Simulation summary

DFT (r2SCAN) gives IrCaP (P2_13) a density of 7.40 g/cm³, an energy above competing phases of -92 meV/atom, a cohesive energy of 5.33 eV/atom and a states at Fermi level of 0.19 per eV per atom.
r²SCAN+rVV10 predicts that the (1 1 -2) Bi2Br5Cl surface (Pm) has a surface energy of 0.21 J/m2.